Computed values

| compound | symmetry | method | E_f [eV atom⁻¹] |
|---|---|---|---|
| AlTlPd2K | I4/mmm | r²SCAN+rVV10 | -0.49 |
| BiBaTlF6 | Cmcm | r2SCAN | -2.96 |
| K2ZnGeO4 | I-4 | r2SCAN | -1.88 |
| antiperovskite SnLa3N | - | r²SCAN+rVV10 | -1.19 |